DFT (PBEsol) gives the (11-20) face of AlGaNAs (space group #160) (7.1 Å film) a surface energy of 0.31 J/m2.

DFT (PBE) gives the (11-20) face of chromium monophosphide (CrP) (space group #194) (4.5 Å film) (remark: doubtful: it includes the strain energy of another functional's geometry) a surface energy of 2.08 J/m2.

PET-MAD-S 1.6 (machine-learned potential) predicts that the (11-20) face of NbSi3C4 (space group #160) (6.3 Å film) has a surface energy of 2.46 J/m2.

DFT (PBEsol) gives the (11-20) surface of FeMnSSe (space group R3m) (3.5 Å film) a surface energy of 0.44 J/m2.

DFT (PBE) predicts that the (010) face of ordered W0.5Mo0.5 (space group #65) (9.0 Å film) has a surface energy of 3.08 J/m2.

DFT (PBEsol) predicts that the (11-20) surface of In2CTe (space group R3m) (7.9 Å film) has a surface energy of 0.53 J/m2.

vdW-DF-cx predicts that the (110) surface of β-HgS (space group F-43m) (8.3 Å film) (remark: doubtful: it includes the strain energy of another functional's geometry) has a surface energy of 0.31 J/m2.

PET-OMat-S (machine-learned potential) gives the (110) face of NbScSi4 (space group #22) (6.4 Å film) a surface energy of 1.83 J/m2.

PET-OMat-S (machine-learned potential) gives the (100) face of ZnCd2S2Se (space group #119) (8.1 Å film) a surface energy of 0.30 J/m2.

PET-OMAD-S (machine-learned potential) gives the (11-20) face of WZrN2 (space group #187) (7.3 Å film) a surface energy of 1.06 J/m2.

DFT (PBEsol) predicts that the (100) face of Si5C (space group #44) (5.3 Å film) has a surface energy of 1.52 J/m2.

SevenNet-0 (machine-learned potential) predicts that the (010) surface of Ta2WMo (space group Immm) (9.2 Å film) has a surface energy of 2.50 J/m2.

DFT (PBE) gives the (110) face of zincblende zinc(II) oxide (6.5 Å film) a surface energy of 0.87 J/m2.

PET-MAD-S 1.6 (machine-learned potential) gives the (100) face of ZnZr2 (space group #139) (6.6 Å film) a surface energy of 1.87 J/m2.

DFT (PBE) gives the (0001) face of beta-tin(IV) nitride (space group #176) (8.7 Å film) a surface energy of 1.52 J/m2.

MACE-MPA-0 (machine-learned potential) predicts that the (010) face of monoclinic hafnium dioxide (space group #14) (7.7 Å film) has a surface energy of 2.41 J/m2.

r2SCAN meta-GGA gives the (110) face of Pd2LiSb (space group #225) (6.8 Å film) (remark: doubtful: it includes the strain energy of another functional's geometry) a surface energy of 0.81 J/m2.

PET-MAD-S 1.6 (machine-learned potential) predicts that the (11-20) surface of In2PAs (space group P3m1) (6.3 Å film) has a surface energy of 0.62 J/m2.

DFT (PBEsol) predicts that the (110) face of L10 FeNi (space group #123) (10.5 Å film) has a surface energy of 2.75 J/m2.

SevenNet-l3i5 (machine-learned potential) predicts that the (110) face of Ni2WTi (space group #123) (5.6 Å film) has a surface energy of 2.18 J/m2.

r2SCAN meta-GGA predicts that the (101) face of GaZr2 (space group #140) (10.5 Å film) (remark: doubtful: it includes the strain energy of another functional's geometry) has a surface energy of 1.81 J/m2.

AM05 predicts that the (10-11) face of Cu2La (space group #191) (13.2 Å film) (remark: doubtful: it includes the strain energy of another functional's geometry) has a surface energy of 1.23 J/m2.

DFT (PBEsol) gives the (100) face of ordered PbS0.5Se0.5 (space group #31) (8.6 Å film) a surface energy of 0.33 J/m2.

PET-OMat-S (machine-learned potential) predicts that the (001) face of scandium monogermanide (ScGe) (space group #63) (11.2 Å film) has a surface energy of 1.16 J/m2.

DFT-LDA predicts that the (100) face of ordered MnSi0.5Ge0.5 (space group #4) (13.7 Å film) (remark: doubtful: it includes the strain energy of another functional's geometry) has a surface energy of 2.17 J/m2.

DFT (PBE) predicts that the (110) face of rocksalt cesium chloride (12.5 Å film) has a surface energy of 0.18 J/m2.

DFT (PBEsol) predicts that the (10-11) face of Ca2P (space group #166) (3.5 Å film) has a surface energy of 0.60 J/m2.

WC predicts that the (010) face of C54 titanium digermanide (10.8 Å film) (remark: doubtful: it includes the strain energy of another functional's geometry) has a surface energy of 1.51 J/m2.

DFT (PBEsol) predicts that the (100) face of Ti2CaSrO6 (space group #121) (10.8 Å film) has a surface energy of 1.01 J/m2.

DFT (PBE) predicts that the (001) face of Sn4Ge3 (space group #12) (18.5 Å film) has a surface energy of 0.29 J/m2.

DFT (PBE) predicts that the (11-20) face of AlGaInP3 (space group #156) (7.9 Å film) (remark: doubtful: it includes the strain energy of another functional's geometry) has a surface energy of 0.71 J/m2.

DFT (PBEsol) predicts that the (010) face of InBiS3 (space group #11) (5.8 Å film) has a surface energy of 0.54 J/m2.